Computed values

Ca$_2$MnSbO$_6$ [C2/m, no. 12] (+2.4% shear strain between [001] and [010]) was studied in AK13 (remark: not the ground state), where its net spin moment equals 0.40 μB per atom. intermetallic USn [P6$_3$/mmc, no. 194] was studied in LDA, where its net spin moment equals 1.21 μB per atom.